Computed values

Nb3N2 [Immm], temperature: 100 by Boltzmann equation in the hybrid HSE06 (remark: without scattering by electrons; metallic, and in good metals electrons carry most of the heat; the lattice part leaves out scattering by electrons, so may be too high) => average lattice thermal conductivity at 100 K from the Boltzmann transport equation (HSE06) 90.43 W m-1 K-1, smallest principal value of the HSE06 BTE lattice thermal conductivity tensor at 100 K 71.59 W m-1 K-1, ratio of κL along the most conductive direction to that along the least conductive at 100 K (Boltzmann transport, HSE06) 1.40